| Crystal | Symmetry | System | Theory | Remark | Result |
|---|---|---|---|---|---|
| bare AlN(10-10) | - | Cl atom (in Cl2HSi; bonded to Si) of reacted SiHCl3 (split into Cl2HSi (on Al and N) and Cl (on Al)), coverage 1.08 per nm² | r2SCAN ΔSCF on r2SCAN+rVV10 geometries | its lab check passed, but had no case like this; other products may be lower | Cl 2p3/2 BE (vs. E_vac of the adsorbate-free surface, one-point calibration to experiment) 204.82 eV |
| OH-terminated α-cristobalite SiO2(101), 4.9 single SiOH/nm² | - | reaction O-H* + Co(iPr-amd)2 → O-Co(iPr-amd)* + HiPr-amd (first ligand exchange; iPr-amd = N,N'-diisopropylacetamidinato), surface cell area 1.63 nm² | rev-vdW-DF2//r2SCAN+rVV10 | not checked against measurements; its electronic state is in doubt | adsorption energy before reaction (negative if bound) -1.58 eV |
| outward migration of fluorine at the Si/Ti-terminated (210) surface of TiSi | - | axes b < c < a, the most weakly bound atom of an adsorbed layer of 10.3 F atoms/nm² (10 per cell), with the others left on the surface, from its most stable site up to 2.15 Å deep to that on the surface | RPBE on rescaled rev-vdW-DF2 geometries | not checked against measurements; metastable, as a structure with a displaced host atom lies over 1 eV lower; not the effective barrier, as the route passes a lower minimum that would trap the atom | transition-state energy relative to the initial state, excluding zero-point energy 0.04 eV |
| individual silver atom on otherwise adsorbate-free silicon (100) with rows of buckled dimers forming a p(2×2) structure | - | - | transition-state theory on rev-vdW-DF2 with r2SCAN+rVV10's prefactor | the same calculation in r2SCAN+rVV10 missed its lab check on barriers | single-path hopping rate in the most favorable direction at 25 °C 840000 s⁻¹; single-path hopping rate in the most favorable direction at 100 °C 2e+07 s⁻¹; single-path hopping rate in the most favorable direction at 250 °C 7.1e+08 s⁻¹; single-path hopping rate in the most favorable direction at 400 °C 5.2e+09 s⁻¹ |
| hydrogen interstitial close to the amorphous La2O3/amorphous HfO2 interface | - | within amorphous La2O3, 1.2 Å off interface 1, attached to 1 O in charge state q = +1, to 3 La in charge state q = -1 | HISS | one site in one model; shallow levels aren't counted; includes a wider rearrangement of the stack | q(E_F = E_VBM), a-La2O3 1 e; stable charge state at the CBM of amorphous La2O3 -1 e |
| La,Cl-codoped monoclinic Hf0.5Zr0.5O2 (P21/c) with La on 6.25% of cation sites and Cl on 3.12% of anion sites | - | zero stress, one Hf15Zr15La2O62Cl2 special quasirandom structure (SQS) | r2SCAN+rVV10 | - | direction-averaged clamped-strain static permittivity 19.7; lowest principal static dielectric constant at constant strain 16.7; intermediate principal component of the static permittivity tensor (clamped) 20.7; highest principal static k value at fixed strain 21.7 |
| inward hopping of O at the Si termination of tetragonal MoSi2(112) | - | O overlayer of areal density 9.7 nm⁻² (8 atoms per cell), most weakly held atom penetrating from its optimal site on the surface to its optimal site no more than 2.15 Å beneath it, remainder left adsorbed | rev-vdW-DF2 + harmonic transition-state theory | not checked against measurements; the layer reconstructs the surface, and other reconstructions may be lower; metastable, as a structure with another adatom moved lies lower | log10 k (k in s⁻¹) at 200 °C -1.6; log10 k (k in s⁻¹) at 300 °C 1.0; log10 k (k in s⁻¹) at 400 °C 2.8 |
| Os (osmium) | P63/mmc, #194 | interstitial C (C_i) diffusion, along the slowest direction, in the (001) plane | r2SCAN+rVV10 + harmonic transition-state theory on rescaled r2SCAN geometries and vibrations | the same calculation in r2SCAN missed its lab check on diffusivities | log10 diffusivity (m²/s, T = 100 °C) -28.9; log10 diffusivity (m²/s, T = 400 °C) -18.7; log10 diffusivity (m²/s, T = 800 °C) -14.0; activation energy for diffusion from the Arrhenius slope at 400 °C 1.69 eV; log₁₀ of the diffusivity prefactor in m²/s at 400 °C -6.1 |
| β-Si3N4(0001) with 6.0 NH2 and 6.0 NH per nm² | - | reaction N-H* + SiH3Me → N-SiH2Me* + H2 (first ligand exchange), 1.50 nm² cell | HSE06-D3(BJ)//r2SCAN+rVV10 | - | calculated E_LUMO − E_HOMO of the thin slab before the step (surface states counted) 4.14 eV; slab HOMO energy vs. vacuum before reaction -4.87 eV; vacuum-referenced LUMO level of the slab prior to the reaction -0.73 eV; calculated thin-slab band gap including surface states at the transition state 4.36 eV; calculated energy gap of the reacted thin slab including surface states once any gaseous product has left 4.27 eV; vacuum-referenced highest occupied level of the reacted slab once any volatile product has desorbed -5.06 eV |
| TaCl5 on clean monoclinic HfO2(001) | - | coverage 0.95 × 10¹⁴ cm⁻², molecular state | r2SCAN+rVV10 | the surface is metastable, as it has a lower form; at best metastable, as a reacted form is lower in r2SCAN+rVV10 | d_min(Cl_ads-Hf_surf) 2.79 Å; d_min(Ta_ads-O_surf) 1.88 Å; largest Ta-Cl bond length change, adsorbed minus free molecule 0.226 Å |
| the gas-phase abstraction MoCp2Cl2 + CH3 → MoCp2Cl + CH3Cl | - | - | ωB97M-V//ωB97X-D3(BJ) | this method missed its lab check on activation energies | activation enthalpy at 298 K relative to the separated reactants on the doublet surface 50.4 kJ mol⁻¹ |
| bare iridium (111) substrate | - | band of the C-H stretch of CH3 bonded to N (the 2nd highest in wavenumber of 3 such; one mode per cell) at the reacting site before the step NMe2* + H* → HNMe2 (earlier: HNMe2 dissociates at a bond to H), 1.0 nm² supercell | rev-vdW-DF2 | not checked against measurements | IR band intensity per simulation cell (electric field along the surface normal) 1.0 km/mol |